Calculated properties

| Formula | Case | Functional | Remark | Binding energy per atom against isolated adatoms (positive if bound) [eV] | Energy to detach one atom as an isolated adatom [eV] | Energy per atom relative to the bulk metal [eV] | Binding energy per atom against free atoms (positive if bound) [eV] | Energy to split into adsorbed clusters of 3 and 2 atoms [eV] |
|---|---|---|---|---|---|---|---|---|
| Zn5 cluster on Mo(110) | lowest form found, unreacted with the surface | PBEsol | the same calculation in r2SCAN+rVV10 missed its lab check | 0.22 | 0.36 | -0.46 | 2.05 | 0.44 |